Computed values

CO on O-precovered Rh(111) (9.9 O/nm²), 1.01 nm² cell by rev-vdW-DF2 (remark: the layer rearranges into a higher form than its reference, and a lower one may exist; the search may have missed a lower arrangement of the layer) => shortest bond from adsorbate C to surface Rh 1.86 Å, C-O bond length within the adsorbate 1.15 Å